Computed values

Crystal & Symmetry & Theory & Electronic density of states near the Fermi level (within about 0.4 eV) [states/eV per atom] & Highest phonon frequency at q = 0 for the cell used in the calculation [cm⁻¹] & Mixing enthalpy with respect to P4/mmm PtNiCu$_{2}$ and P4/mmm PtNiRu$_{2}$ [meV per atom] \\
\hline
Pt$_{2}$Ni$_{2}$Cu$_{3}$Ru & Fmmm & r²SCAN & 1.061 & 271.6 & 41.34 \\